DFT results

monoclinic Li₅Cu(PO₄)₂ [#6]; HSE06 hybrid DFT; calculated bandgap 4.17 eV
triclinic C₇H₁₁O₁₅S₂Sc₃ [#2]; r²SCAN+rVV10; calculated bandgap 3.79 eV
monoclinic FePO₄; HSE06 hybrid DFT; calculated bandgap 4.15 eV
monoclinic TiVO₄ [#12]; HSE06 hybrid DFT; calculated bandgap 2.70 eV
orthorhombic Nb₆WIr [#38]; r2SCAN meta-GGA; calculated bandgap 0.00 eV
tetragonal Ca₅Sn₃F [#140]; HSE06 hybrid DFT; calculated bandgap 0.00 eV
monoclinic C₁₃H₈Cu₂N₂O₅ [#15]; HSE06 hybrid DFT; calculated bandgap 3.72 eV
Ba2PrOsO6 [Fm-3m]; HSE06 hybrid DFT (remark: 4f levels left out); calculated bandgap 1.88 eV
Ca3Pd7As4 [C2/m]; r2SCAN meta-GGA; calculated bandgap 0.00 eV
triclinic C₆H₂₂BiCl₆N₃O [#2]; r²SCAN+rVV10; calculated bandgap 4.31 eV
trigonal BaFeRuO₆ [#149]; HSE06 hybrid DFT; calculated bandgap 0.86 eV
tetragonal CsKNpO₄ [#107]; HSE06 hybrid DFT; calculated bandgap 3.45 eV